First-principles data

RPBE predicts that Mg at the Σ9 (114)[1-10] symmetric tilt grain boundary in bcc Mo (one solute atom per 0.84 nm²) (remark: the same calculation in r2SCAN missed its lab check) has a solute segregation energy to the lowest-energy site from a substitutional site in bulk Mo (negative if bound) of -1.07 eV.